First-principles data

[MACE-MPA-0 (machine-learned potential)] trigonal Cd4Zn4S3Te5 (P3m1, No. 156): elastic constant C44 = 12.55 GPa, Poisson's ratio (Hill average) = 0.358, longitudinal speed of sound in a polycrystal = 3.399 km/s, transverse speed of sound in a polycrystal = 1.600 km/s, elastic Debye temperature = 173.6 K
[PET-OMat-S (machine-learned potential)] rhombohedral Zr2W2C3 (R3m, No. 160): elastic constant C44 = 68.36 GPa, Poisson's ratio (Hill average) = 0.315, longitudinal speed of sound in a polycrystal = 5.909 km/s, transverse speed of sound in a polycrystal = 3.073 km/s, elastic Debye temperature = 437.3 K
[DFT-LDA] rhombohedral SnGeSSe (R3m, No. 160): elastic constant C44 = 41.91 GPa, Poisson's ratio (Hill average) = 0.245, longitudinal speed of sound in a polycrystal = 4.084 km/s, transverse speed of sound in a polycrystal = 2.372 km/s, elastic Debye temperature = 278.3 K
[GFN1-xTB (tight binding)] trigonal InGaAlAs3 (P3m1, No. 156): elastic constant C44 = 12.50 GPa, Poisson's ratio (Hill average) = 0.368, Vickers hardness (empirical estimate) = 2.644 GPa, longitudinal speed of sound in a polycrystal = 4.068 km/s, transverse speed of sound in a polycrystal = 1.860 km/s, elastic Debye temperature = 216.8 K